{"formula": "ThCr2Si2-type BaRh2As2", "sg": "I4/mmm", "xc": "DFT (r2SCAN)", "net magnetic moment [μB per atom]": 0.00}
{"formula": "Sr2Lu4Hg3O11", "sg": "R-3m, No. 166", "xc": "DFT (r2SCAN)", "net magnetic moment [μB per atom]": 0.00}